{"compound": "Ni3Cu3Sn2", "space_group": "#6", "system": "-3% uniaxial strain along [100]", "method": "WC", "DOS near EF (about ±0.2 eV) [states/eV per atom]": 0.491}
{"compound": "CdZn4STe4", "space_group": "#44", "method": "PBE", "average volume per atom [A^3/atom]": 28.5}
{"compound": "SnSi7C8", "space_group": "#8", "method": "MACE-MPA-0+D3(BJ) (machine-learned potential)", "remark": "without LO-TO splitting", "maximum zone-center phonon frequency (no LO-TO splitting) [1/cm]": 861}
{"compound": "Mn2SnSi", "space_group": "#187", "method": "PET-OMat-S (machine-learned potential)", "shear modulus (VRH average) [GPa]": 75.07, "Young's modulus (Voigt–Reuss–Hill average) [GPa]": 189.3, "C11 [GPa]": 248.4, "C12 [GPa]": 85.14, "C13 [GPa]": 72.10, "C33 [GPa]": 235.0}
{"compound": "Al5In3P2N2Sb4", "space_group": "#8", "method": "PET-OMat-S (machine-learned potential)", "remark": "without LO-TO splitting", "maximum zone-center phonon frequency (no LO-TO splitting) [1/cm]": 567}
{"compound": "Y2GeSiO7", "space_group": "#8", "method": "r2SCAN", "remark": "doubtful: it includes the strain energy of another functional's geometry", "formation energy from the elements [eV per atom]": -3.16}
{"compound": "β-tin nitride", "space_group": "#176", "system": "-1% uniaxial strain along [0001]", "experimental value": "unstrained Sn3N4 (γ, spinel, Fd-3m): density = 7.42 g/cm³", "method": "PBEsol", "lattice parameter a [Å]": 8.856, "length of lattice vector c [Å]": 3.401, "theoretical density [g cm⁻³]": 5.926, "average nearest-neighbour interatomic distance [Å]": 2.027, "minimum first-shell coordination distance d_min of Sn [Å]": 2.025, "longest Sn–neighbour distance in the first coordination sphere [Å]": 2.062}
{"compound": "GaAl2N3", "space_group": "#21", "system": "+3% biaxial strain in the (100) plane, other dimensions held", "method": "PBEsol", "CBM effective mass [m0]": 0.24}
{"compound": "CdHgSe2", "space_group": "#156", "method": "MACE-MPA-0 (machine-learned potential)", "formation energy from the elements [eV per atom]": -0.43}
{"compound": "Ba4Sc2Fe2O9", "space_group": "#69", "method": "PBE+U", "formation energy from the elements [eV per atom]": -2.96}
{"compound": "AgIn2Au", "space_group": "#65", "method": "PBE", "average volume per atom [A^3/atom]": 22.4}
{"compound": "Ge4P2BrCl", "system": "sheet, +6% uniaxial strain in its plane, at right angles to a shortest lattice vector", "method": "PET-OMAD-S (machine-learned potential)", "strain-induced change in total energy [meV per atom]": 6.921, "uniaxial stress (tension positive) [N/m]": 1.726}
{"compound": "HfTaTi2Si4", "space_group": "#47", "method": "PBE", "remark": "doubtful: it includes the strain energy of another functional's geometry", "formation energy from the elements [eV per atom]": -0.43}
{"compound": "Si7C6Ge", "space_group": "#160", "system": "at 8 GPa", "method": "rev-vdW-DF2", "DOS near EF (about ±0.4 eV) [states/eV per atom]": 0.120}
{"compound": "Cd3S2Te", "space_group": "#156", "method": "LDA", "C44 [GPa]": 11.97, "ν_VRH": 0.395, "longitudinal acoustic velocity (polycrystalline average) [km/s]": 3.901, "transverse elastic wave velocity in the polycrystal [km/s]": 1.625, "Debye temperature from elastic constants [K]": 183.8}
{"compound": "Sr2SnTiO6", "space_group": "P4/mmm", "method": "mBJ", "computed VBM–CBM gap [eV]": 2.87}
{"compound": "HfZr3Se8", "space_group": "P-3m1", "system": "+1% biaxial strain in the (0001) plane", "method": "PBE+D3(BJ)", "εzz (z normal to the (0001) plane) [%]": -0.399}
{"compound": "RuIrCu6Al8", "space_group": "#65", "system": "+0.5% uniaxial strain along [100]", "method": "PBE", "DOS near EF (about ±0.4 eV) [states/eV per atom]": 0.300, "strain-induced change in total energy [meV per atom]": 0.116, "uniaxial normal stress (compression negative) [GPa]": 0.471}
{"compound": "ZrSiC2", "space_group": "#156", "system": "-2% biaxial strain in the (0001) plane", "method": "PBEsol", "computed VBM–CBM gap [eV]": 0.54}
{"compound": "Hf2ZrTiO8", "space_group": "#111", "system": "+2.4% biaxial strain in the (001) plane", "method": "MACE-MPA-0 (machine-learned potential)", "strain-induced change in total energy [meV per atom]": 16.34, "mean in-plane normal stress in the tension-positive convention [GPa]": 9.546}
{"compound": "CrSi2-type HfSn2", "system": "+1.2% biaxial strain in the (0001) plane", "method": "r2SCAN", "remark": "doubtful", "strain-induced change in total energy [meV per atom]": 4.368}
{"compound": "CdHgZn3S5", "space_group": "#160", "system": "-1.6% biaxial strain in the (0001) plane", "method": "r2SCAN", "CBM effective mass [m0]": 0.16}
{"compound": "HfSiC2", "space_group": "#6", "method": "HSEsol", "computed VBM–CBM gap [eV]": 1.00}
{"compound": "copper thiochromite", "space_group": "#10", "method": "PBE", "DOS near EF (about ±0.2 eV) [states/eV per atom]": 0.537, "spin polarization near the Fermi level [%]": 83.62, "maximum local spin moment [μ_B]": 2.681, "energy difference ΔE with respect to the Fd-3m phase [meV per atom]": 107.8}
{"compound": "hafnium titanate", "space_group": "#113", "method": "PBEsol", "average volume per atom [A^3/atom]": 11.3}
{"compound": "WNbCN", "space_group": "#6", "method": "TPSS", "remark": "doubtful: it includes the strain energy of another functional's geometry", "formation energy from the elements [eV per atom]": -0.33}
{"compound": "SrMn2As2", "space_group": "#164", "system": "spins ferromagnetic", "method": "PBEsol", "formation energy from the elements [eV per atom]": -0.43}
{"compound": "TaMoSe4", "system": "sheet", "method": "PBE+rVV10L", "workfunction [eV]": 5.43}
{"compound": "Nb2TiVO8", "space_group": "#12", "system": "+1.5% shear strain between [010] and [001]", "method": "PET-OMat-S (machine-learned potential)", "strain-induced change in total energy [meV per atom]": 0.546, "τ [GPa]": 1.027}
{"compound": "Y4MnFe3Si4", "space_group": "#115", "method": "PET-OMat-S (machine-learned potential)", "wavenumber of the lowest-lying optical phonon at the Brillouin zone centre (negative if imaginary) [1/cm]": 56.53}
{"compound": "Mg2Zn3O5", "space_group": "#44", "system": "+1.5% biaxial strain in the (010) plane", "method": "r2SCAN", "lattice parameter a [Å]": 3.277, "b lattice parameter [Å]": 15.88, "length of lattice vector c [Å]": 4.626, "theoretical density [g cm⁻³]": 4.480, "average nearest-neighbour interatomic distance [Å]": 1.979, "minimum first-shell coordination distance d_min of Mg [Å]": 1.974}
{"compound": "Ta3NiSi4", "space_group": "Pm", "method": "SCAN", "remark": "doubtful: the average over energy may be far from the value at the Fermi level itself, and can even change the other way", "DOS near EF (about ±0.2 eV) [states/eV per atom]": 0.417}